Compound & System & Functional & Result \\
\hline
third intermediate in the aqueous cleavage of the Mo-N bond of MoO2(OH)-NHMoO2OH (a cluster model of the oxidised surface of a nitride of Mo) by HO2⁻ (keeping its O-O bond) & 3 further explicit waters, etchant at 1 mol/L, a path on which the metal first binds the new group; at this point: with the bond whole and a new group other than water on the metal & B3LYP-D4/C-PCM & r(Mo–N_leaving) 2.568 angstrom \\
gas-phase ligand exchange Mo((CH3)3CN)2(N(CH3)2)2 + SiH(CH3)3 → MoH((CH3)3CN)2(N(CH3)2) + Si(CH3)3(N(CH3)2) & - & ωB97X-D3(BJ) & first reactant's reacting Mo–N bond length 1.96 angstrom; MBO(Mo–N) for the reacting bond in the first reactant 0.81; Mo Hirshfeld charge (first reactant) 0.76 e; Si–H interatomic distance for the bond undergoing reaction in the second reactant 1.49 angstrom; Mayer bond order of the second reactant's reacting silicon–hydrogen bond 0.94; Hirshfeld atomic charge q(Si) in the second reactant 0.36 e \\